tetragonal CuGa₃P₂Se₂ [No. 115] by r2SCAN meta-GGA → 11 component of the elastic stiffness tensor in Voigt notation 146 GPa, 12 component of the elastic stiffness tensor in Voigt notation 31.2 GPa, 13 component of the elastic stiffness tensor in Voigt notation 58.9 GPa, 33 component of the elastic stiffness tensor in Voigt notation 116 GPa, 44 component of the elastic stiffness tensor in Voigt notation 53.4 GPa, 66 component of the elastic stiffness tensor in Voigt notation 29.0 GPa
tetragonal ScTiNb [No. 129] by r2SCAN meta-GGA → 11 component of the elastic stiffness tensor in Voigt notation 149 GPa, 12 component of the elastic stiffness tensor in Voigt notation 44.8 GPa, 13 component of the elastic stiffness tensor in Voigt notation 70.7 GPa, 33 component of the elastic stiffness tensor in Voigt notation 113 GPa, 44 component of the elastic stiffness tensor in Voigt notation 38.6 GPa, 66 component of the elastic stiffness tensor in Voigt notation 45.0 GPa
orthorhombic MgTi₃Zn₄ [No. 47] by r2SCAN meta-GGA → 11 component of the elastic stiffness tensor in Voigt notation 117 GPa, 12 component of the elastic stiffness tensor in Voigt notation 97.5 GPa, 13 component of the elastic stiffness tensor in Voigt notation 95.0 GPa, 22 component of the elastic stiffness tensor in Voigt notation 196 GPa, 23 component of the elastic stiffness tensor in Voigt notation 11.7 GPa, 33 component of the elastic stiffness tensor in Voigt notation 196 GPa
monoclinic BaTi₂(P₂O₇)₂ [No. 15] by r2SCAN+U → 44 component of the elastic stiffness tensor in Voigt notation 24.9 GPa, 55 component of the elastic stiffness tensor in Voigt notation 62.7 GPa, 66 component of the elastic stiffness tensor in Voigt notation 44.3 GPa, 15 component of the elastic stiffness tensor in Voigt notation -0.5 GPa, 25 component of the elastic stiffness tensor in Voigt notation 7.9 GPa, 35 component of the elastic stiffness tensor in Voigt notation 9.4 GPa
orthorhombic SrRhO₃ [No. 63] by r2SCAN meta-GGA → 44 component of the elastic stiffness tensor in Voigt notation 80.5 GPa, 55 component of the elastic stiffness tensor in Voigt notation 73.4 GPa, 66 component of the elastic stiffness tensor in Voigt notation 86.9 GPa
alpha-Mg₂V₂O₇ by r2SCAN meta-GGA → 11 component of the elastic stiffness tensor in Voigt notation 176 GPa, 12 component of the elastic stiffness tensor in Voigt notation 60.9 GPa, 13 component of the elastic stiffness tensor in Voigt notation 62.5 GPa, 22 component of the elastic stiffness tensor in Voigt notation 181 GPa, 23 component of the elastic stiffness tensor in Voigt notation 73.8 GPa, 33 component of the elastic stiffness tensor in Voigt notation 178 GPa
VRhPt4 [Cmc21] by r2SCAN meta-GGA → 44 component of the elastic stiffness tensor in Voigt notation 131 GPa, 55 component of the elastic stiffness tensor in Voigt notation 155 GPa, 66 component of the elastic stiffness tensor in Voigt notation 147 GPa
cubic Mg₃Co₃Si₈ [No. 216] by r2SCAN meta-GGA → 11 component of the elastic stiffness tensor in Voigt notation 238 GPa, 12 component of the elastic stiffness tensor in Voigt notation 68.1 GPa, 44 component of the elastic stiffness tensor in Voigt notation 62.0 GPa
monoclinic La₂YHfN₄ [No. 10] by r2SCAN meta-GGA → 44 component of the elastic stiffness tensor in Voigt notation 112 GPa, 55 component of the elastic stiffness tensor in Voigt notation 106 GPa, 66 component of the elastic stiffness tensor in Voigt notation 104 GPa, 15 component of the elastic stiffness tensor in Voigt notation -6.4 GPa, 25 component of the elastic stiffness tensor in Voigt notation 8.2 GPa, 35 component of the elastic stiffness tensor in Voigt notation -3.4 GPa
monoclinic Ba₂Sr₃LaTe₆ [No. 12] by r2SCAN+rVV10 → 11 component of the elastic stiffness tensor in Voigt notation 89.0 GPa, 12 component of the elastic stiffness tensor in Voigt notation 11.3 GPa, 13 component of the elastic stiffness tensor in Voigt notation 14.1 GPa, 22 component of the elastic stiffness tensor in Voigt notation 66.4 GPa, 23 component of the elastic stiffness tensor in Voigt notation 37.7 GPa, 33 component of the elastic stiffness tensor in Voigt notation 63.7 GPa
orthorhombic Cu₆Zn₅Al [No. 65] by r2SCAN meta-GGA → 44 component of the elastic stiffness tensor in Voigt notation 103 GPa, 55 component of the elastic stiffness tensor in Voigt notation 103 GPa, 66 component of the elastic stiffness tensor in Voigt notation 8.3 GPa
monoclinic Mg₈Pd₂Zn [No. 12] by r2SCAN meta-GGA → 44 component of the elastic stiffness tensor in Voigt notation 40.5 GPa, 55 component of the elastic stiffness tensor in Voigt notation 16.9 GPa, 66 component of the elastic stiffness tensor in Voigt notation 33.7 GPa, 15 component of the elastic stiffness tensor in Voigt notation -5.7 GPa, 25 component of the elastic stiffness tensor in Voigt notation 1.8 GPa, 35 component of the elastic stiffness tensor in Voigt notation 5.3 GPa
monoclinic SrCuInTe₃ [No. 11] by r2SCAN+rVV10 → 11 component of the elastic stiffness tensor in Voigt notation 49.9 GPa, 12 component of the elastic stiffness tensor in Voigt notation 26.5 GPa, 13 component of the elastic stiffness tensor in Voigt notation 31.2 GPa, 22 component of the elastic stiffness tensor in Voigt notation 78.3 GPa, 23 component of the elastic stiffness tensor in Voigt notation 24.8 GPa, 33 component of the elastic stiffness tensor in Voigt notation 73.0 GPa
GdPtSbO6 [P312] by r2SCAN meta-GGA → 11 component of the elastic stiffness tensor in Voigt notation 288 GPa, 12 component of the elastic stiffness tensor in Voigt notation 148 GPa, 13 component of the elastic stiffness tensor in Voigt notation 117 GPa, 33 component of the elastic stiffness tensor in Voigt notation 176 GPa, 44 component of the elastic stiffness tensor in Voigt notation 79.8 GPa, 15 component of the elastic stiffness tensor in Voigt notation 15.0 GPa
mullite-type Al₈O₅(BO₄)(BO₃)₃ by r2SCAN meta-GGA → 11 component of the elastic stiffness tensor in Voigt notation 224 GPa, 12 component of the elastic stiffness tensor in Voigt notation 89.1 GPa, 13 component of the elastic stiffness tensor in Voigt notation 110 GPa, 22 component of the elastic stiffness tensor in Voigt notation 390 GPa, 23 component of the elastic stiffness tensor in Voigt notation 100 GPa, 33 component of the elastic stiffness tensor in Voigt notation 242 GPa
monoclinic Sr₈PtSi₂O₁₄ [No. 5] by r2SCAN meta-GGA → 46 component of the elastic stiffness tensor in Voigt notation 4.3 GPa
monoclinic LiCoF₄ [No. 14] by r2SCAN+U → 44 component of the elastic stiffness tensor in Voigt notation 58.2 GPa, 55 component of the elastic stiffness tensor in Voigt notation 37.2 GPa, 66 component of the elastic stiffness tensor in Voigt notation 47.7 GPa, 15 component of the elastic stiffness tensor in Voigt notation 6.6 GPa, 25 component of the elastic stiffness tensor in Voigt notation -16.9 GPa, 35 component of the elastic stiffness tensor in Voigt notation -6.0 GPa
monoclinic Y₄BiSb₂As [No. 10] by r2SCAN+rVV10 → 46 component of the elastic stiffness tensor in Voigt notation 19.3 GPa
hexagonal CaCo₆As₄ [No. 187] by r2SCAN meta-GGA → 11 component of the elastic stiffness tensor in Voigt notation 260 GPa, 12 component of the elastic stiffness tensor in Voigt notation 81.5 GPa, 13 component of the elastic stiffness tensor in Voigt notation 79.9 GPa, 33 component of the elastic stiffness tensor in Voigt notation 209 GPa, 44 component of the elastic stiffness tensor in Voigt notation 82.1 GPa
monoclinic Ca₂GaGeP [No. 11] by r2SCAN+rVV10 → 46 component of the elastic stiffness tensor in Voigt notation 0.6 GPa
triclinic Ni₉O₁₀ [No. 2] by r2SCAN+U → 44 component of the elastic stiffness tensor in Voigt notation 92.0 GPa, 55 component of the elastic stiffness tensor in Voigt notation 98.6 GPa, 66 component of the elastic stiffness tensor in Voigt notation 103 GPa, 14 component of the elastic stiffness tensor in Voigt notation -1.7 GPa, 15 component of the elastic stiffness tensor in Voigt notation 16.1 GPa, 16 component of the elastic stiffness tensor in Voigt notation -9.9 GPa
orthorhombic Sc₂Ni₂Sn [No. 71] by r2SCAN meta-GGA → 44 component of the elastic stiffness tensor in Voigt notation 11.7 GPa, 55 component of the elastic stiffness tensor in Voigt notation 43.8 GPa, 66 component of the elastic stiffness tensor in Voigt notation 60.4 GPa
rhombohedral Sr₃Mg₂Zn₇ [No. 166] by r2SCAN meta-GGA → 11 component of the elastic stiffness tensor in Voigt notation 75.1 GPa, 12 component of the elastic stiffness tensor in Voigt notation 27.7 GPa, 13 component of the elastic stiffness tensor in Voigt notation 26.1 GPa, 33 component of the elastic stiffness tensor in Voigt notation 93.1 GPa, 44 component of the elastic stiffness tensor in Voigt notation 18.9 GPa, 14 component of the elastic stiffness tensor in Voigt notation 1.8 GPa
AgPdSe2 [R-3m] by r2SCAN meta-GGA → 11 component of the elastic stiffness tensor in Voigt notation 126 GPa, 12 component of the elastic stiffness tensor in Voigt notation 65.0 GPa, 13 component of the elastic stiffness tensor in Voigt notation 74.4 GPa, 33 component of the elastic stiffness tensor in Voigt notation 103 GPa, 44 component of the elastic stiffness tensor in Voigt notation 21.3 GPa, 14 component of the elastic stiffness tensor in Voigt notation 11.4 GPa
Mn2MoSe4 [P1] by r2SCAN meta-GGA → 24 component of the elastic stiffness tensor in Voigt notation -1.7 GPa, 25 component of the elastic stiffness tensor in Voigt notation 1.6 GPa, 26 component of the elastic stiffness tensor in Voigt notation -2.4 GPa, 34 component of the elastic stiffness tensor in Voigt notation -1.0 GPa, 35 component of the elastic stiffness tensor in Voigt notation -4.4 GPa, 36 component of the elastic stiffness tensor in Voigt notation 1.3 GPa
monoclinic ordered La₂Br₂.₅Cl₀.₅ [No. 12] by r2SCAN+rVV10 → 44 component of the elastic stiffness tensor in Voigt notation 31.0 GPa, 55 component of the elastic stiffness tensor in Voigt notation 10.4 GPa, 66 component of the elastic stiffness tensor in Voigt notation 10.9 GPa, 15 component of the elastic stiffness tensor in Voigt notation 10.5 GPa, 25 component of the elastic stiffness tensor in Voigt notation -10.3 GPa, 35 component of the elastic stiffness tensor in Voigt notation -6.9 GPa
Tm15S22 [C2/m] by r2SCAN meta-GGA → 46 component of the elastic stiffness tensor in Voigt notation -6.7 GPa
tetragonal LaPd₂As₂ [No. 129] by r2SCAN meta-GGA → 11 component of the elastic stiffness tensor in Voigt notation 166 GPa, 12 component of the elastic stiffness tensor in Voigt notation 84.3 GPa, 13 component of the elastic stiffness tensor in Voigt notation 96.3 GPa, 33 component of the elastic stiffness tensor in Voigt notation 173 GPa, 44 component of the elastic stiffness tensor in Voigt notation 45.8 GPa, 66 component of the elastic stiffness tensor in Voigt notation 29.0 GPa
trigonal CsAg₃SeS [No. 156] by r2SCAN+rVV10 → 11 component of the elastic stiffness tensor in Voigt notation 39.9 GPa, 12 component of the elastic stiffness tensor in Voigt notation 14.2 GPa, 13 component of the elastic stiffness tensor in Voigt notation 13.2 GPa, 33 component of the elastic stiffness tensor in Voigt notation 10.8 GPa, 44 component of the elastic stiffness tensor in Voigt notation 15.0 GPa, 14 component of the elastic stiffness tensor in Voigt notation 8.5 GPa
rhombohedral Ta₂V₃W [No. 166] by r2SCAN meta-GGA → 11 component of the elastic stiffness tensor in Voigt notation 345 GPa, 12 component of the elastic stiffness tensor in Voigt notation 167 GPa, 13 component of the elastic stiffness tensor in Voigt notation 171 GPa, 33 component of the elastic stiffness tensor in Voigt notation 368 GPa, 44 component of the elastic stiffness tensor in Voigt notation 97.5 GPa, 14 component of the elastic stiffness tensor in Voigt notation 6.7 GPa
Th(C2O4)2·2H2O [C2/c] by r2SCAN+rVV10 → 11 component of the elastic stiffness tensor in Voigt notation 35.2 GPa, 12 component of the elastic stiffness tensor in Voigt notation 18.9 GPa, 13 component of the elastic stiffness tensor in Voigt notation 21.7 GPa, 22 component of the elastic stiffness tensor in Voigt notation 85.3 GPa, 23 component of the elastic stiffness tensor in Voigt notation 88.6 GPa, 33 component of the elastic stiffness tensor in Voigt notation 119 GPa
monoclinic SrRh₂(SeO₃)₄ [No. 10] by r2SCAN meta-GGA → 11 component of the elastic stiffness tensor in Voigt notation 94.4 GPa, 12 component of the elastic stiffness tensor in Voigt notation 42.1 GPa, 13 component of the elastic stiffness tensor in Voigt notation 31.8 GPa, 22 component of the elastic stiffness tensor in Voigt notation 190 GPa, 23 component of the elastic stiffness tensor in Voigt notation 48.0 GPa, 33 component of the elastic stiffness tensor in Voigt notation 91.1 GPa